Simulation summary

formula; space group; theory; mass density [g cm⁻³]; mean nearest-neighbour distance [Å]; unit cell dimension a [Å]; lattice constant c [Å]; average distance from Cr to its 6 nearest neighbors [Å]; lab value
chromium phosphide (CrP); P63/mmc; DFT-r2SCAN; 5.667; 2.314; 3.074; 5.943; 2.314; CrP (MnP type, Pnma): density = 5.46 g/cm³ (powder, direct density measurement)